Formula; Space group; Method; Remark; Formation energy referenced to the P3̄m1 phases of Co₂CdGe₂ and Co₂InGe₂ [meV atom⁻¹]
InCdCo₄Ge₄; C2/m; r²SCAN; doubtful: the cell and its end members may not have kept one structure; -3.775